formula  symmetry  case  theory  remark  result  expt.
SnSi₅Ge₆  P3m1  gallium substitutional on silicon (site 3 of 5), substitution level 1/15  DFT (PBE)  -  substitution energy -0.18 eV  -
L10 PtZn  -  palladium substitutional on platinum, dopant: Pd, 25%  SCAN  -  density of states within about 0.4 eV of the Fermi level 0.199 states/eV per atom  -
Ti₂Ni₂GeSi (1 0 0)  Pmn2₁  7.3 Å slab  DFT-LDA  -  mean distance to the nearest neighbour 2.340 Å; distance between the film's outermost nuclei 5.934 Å; shortest distance between two atoms 2.228 Å  -
ScGe₂SbSe₅  P3m1  2D slab, number of layers: 1  HSEsol  doubtful  ionization energy 5.25 eV  -
Pt₇Au  Fm3̄m  neutral gold antisite on the platinum site (next to 12 Pt), supercell of 32 atoms  DFT (PBEsol)  -  mean outward shift of the defect site's first shell of neighbours 0.017 Å; largest shift of a host atom 0.017 Å  -
Mg2Zn2SSeTe2  Pm  -  AM05  doubtful  hole mass (harmonic mean over directions) 0.422 m_e  -
Sr₂HfRuO₆  P4/mmm  -  DFT (PBE)  -  volume 13.3 Å³/atom  -
chalcopyrite CuInSe₂  I4̄2d  zinc substitutional on indium, substitution level 1/8  DFT (PBEsol)  -  substitution energy 0.02 eV  -
Pt₄S₃Se₃Te₂  Pm  neutral missing selenium atom (site 2 of 3), supercell of 24 atoms  PBE+D3(BJ)  -  density of states within about 0.4 eV of the Fermi level 0.317 states/eV per atom  -
Pb₅SSe₄ (0 1 0)  Immm  12.4 Å slab  DFT (PBE)  -  mean distance to the nearest neighbour 2.869 Å; distance between the film's outermost nuclei 9.411 Å; shortest distance between two atoms 2.751 Å  -
PtCoO₂ delafossite  -  -  DFT (PBEsol)  doubtful  density of states within about 0.2 eV of the Fermi level 0.193 states/eV per atom; mean Fermi velocity 5.873 10⁵ m/s  -
HfTaN₂  P6̄m2  -  DFT (PBE)  -  volume 11.2 Å³/atom  -
RuFe  Pm3̄m  -  vdW-DF-cx  -  net moment 1.46 μB/atom  -
Bi₂Sb₂As₂Se₂Te₇  -  iodine substitutional on selenium (6-fold site) in a sheet, substitution level 1/4  r2SCAN meta-GGA  -  work function 4.26 eV  -
Sn₂SSe  Amm2  -  HSE06@PBE  doubtful: the k-points may have missed a band edge, or a crossing of bands  calculated band gap 0.58 eV  -
Hf₂ZrSTe₅  Cm  -  rev-vdW-DF2  -  volume 29.0 Å³/atom  -
NiAg2Cu3  C2/m  -  PET-OMat-S (machine-learned potential)  -  shear modulus (Hill average) 38.82 GPa; Young's modulus (Hill average) 105.8 GPa; Poisson's ratio (Hill average) 0.362; longitudinal speed of sound in a polycrystal 4.360 km/s; transverse speed of sound in a polycrystal 2.027 km/s; elastic Debye temperature 284.6 K  -
SiGe₃C₄  P4̄3m  indium substitutional on silicon, substitution level 1/4  r2SCAN meta-GGA  -  lattice constant a 4.562 Å; mean distance from the doped site to its 4 nearest neighbours 2.165 Å; change in volume per atom 3.125 %  -
HfZr₃O₈  P1  neutral missing zirconium atom (site 3 of 3), supercell of 36 atoms  optB88-vdW  -  net spin moment of the cell 4.001 μB; largest spin moment on one atom 0.599 μB  -
Bi₂Sb₂STe₅  Pm  2D slab, number of layers: 2  DFT-LDA  doubtful  ionization energy 5.43 eV  -
ZnSe  I4̄m2  at a (001) biaxial strain of +1.2%  DFT (PBEsol)  -  lattice constant a 4.035 Å; lattice constant c 5.563 Å  -
BaFe₂As₂  -  (101)-oriented film, thickness ≈ 8 Å, P substituted for the outermost As  DFT (PBE)  doubtful: the cells may be in different spin or electronic states, so their differences needn't come from the stated change  mean distance to the nearest neighbour 2.454 Å; height between the outermost atoms 6.101 Å; distance from a replaced site to the nearest atom of the rest of the film 2.213 Å  -
2H delafossite CuGaO₂  -  -  DFT (PBE)  -  calculated widest gap near the Fermi level 0.787 eV; calculated gap between filled and empty levels 0.787 eV  CuGaO2 (delafossite): optical gap = 3.6 eV (direct absorption edge)
alpha-Hf (101̄0)  -  11.0 Å slab  PET-OMat-S (machine-learned potential)  -  surface energy 1.98 J/m2  -